Simulation summary

In experiments on K0.5Bi0.5TiO3 (alloy, P4mm), the optical gap is 3.01 eV (ceramic, direct, (αhν)^2 plot, UV-visible Tauc plot). HSE06 predicts that KBiTi2O6 (I-42m) has a theoretical minimum direct band gap of 3.563 eV. In experiments on unstrained FeNi3 (Cu3Au type, Pm-3m), the saturation moment per atom is 1.2 μB (0 K, ordered state). PBE gives L12 FeNi3 (Pm-3m) (uniaxial strain ε = +0.5% along [111]) a magnetic moment per atom of 1.19 Bohr magnetons per atom. LDA gives NiZnPBr (R3m) a volume per atom of 15.7 Å^3/atom. PBE gives Mn3GaN (Pm-3m) a magnetic moment per atom of 0.58 Bohr magnetons per atom.